Computed values

crystal  space group  system  method  remark  result  experimental value
WC-type VN(11-20) slab  P-6m2  4.1 Å thin film  RPBE  doubtful: it includes the strain energy of another functional's geometry  surface energy γ 3.0 J/m2  -
Sn2ZnNi(10-10) slab  P-3m1  7.3 Å thin film  DFT-LDA  -  work function φ 4.5 eV  -
VMn  Pm-3m  (110) surface, 8.0 Å film  GGA-PBEsol  doubtful  work function φ 4.9 eV  -
ordered SbSBr0.5I0.5  Pmn21  -  PET-OMat-S+D3(BJ) (machine-learned potential)  -  E_form -0.6 eV atom⁻¹  -
ordered In0.5Ga0.5As(11-20) slab  P3m1  10.3 Å thin film  HSE  -  theoretical Eg^dir 1.646 eV  bulk In0.5Ga0.5As (alloy, F-43m): band gap 0.75 eV
CrSi2-type TaGe2(0001) slab  -  13.5 Å thin film  GGA-PBEsol  -  work function φ 4.4 eV  -
zinc-blende MgSe  -  Au_Mg, 1 out of 27  GGA-PBEsol  -  net spin magnetisation per cell 0.998 μ_B; largest atomic spin magnetic moment 0.243 μ_B  -
ordered SnSe0.5S1.5  -  isolated sheet  RPBE+D3  -  conduction band minimum below the vacuum level 5.1 eV  -
HfSTe  P3m1  -  DFT-LDA  -  electronic density of states near the Fermi level (within about 0.2 eV) 0.238 states/eV per atom; ⟨vF⟩ 4.003 10⁵ m/s  -
SbFeO3  R3m  -  DFT-LDA  -  theoretical widest gap in the density of states around EF 0.785 eV; theoretical electronic gap between occupied and empty levels 0.785 eV  -
Nb2PbSrO6  Fm-3m  Tl_Pb, 1 out of 4  DFT-LDA  -  electronic density of states near the Fermi level (within about 0.4 eV) 0.285 states/eV per atom  -
MgZnF4  Cmmm  neutral Zn vacancy, under -2% of biaxial strain in the (001) plane ({001} on the underlying tetragonal axes), 24-atom cell, from the pure elements  DFT-LDA  -  ΔEf 9.4 eV  -
CoAgCu2  P-6m2  (11-20) surface, 5.2 Å film  GGA-PBEsol  -  electronic density of states near the Fermi level (within about 0.2 eV) 0.767 states/eV per atom; largest atomic spin magnetic moment 1.750 μ_B  -
Cd3Zn2MgO6  C2  -  GGA-PBEsol  -  average distance d_avg from Zn to the 4 nearest atoms 1.987 Å; average distance d_avg from Cd to the 4 nearest atoms 2.189 Å  -
Ga2CrMn(110) slab  Fm-3m  8.2 Å thin film  DFT-LDA  -  electronic density of states near the Fermi level (within about 0.2 eV) 0.903 states/eV per atom; spin polarization near EF -27.67 %; largest atomic spin magnetic moment 2.520 μ_B  -
SnHf2S6  C2/m  isolated sheet, 2L  rev-vdW-DF2  -  cleavage energy Ecl 0.3 J/m2  -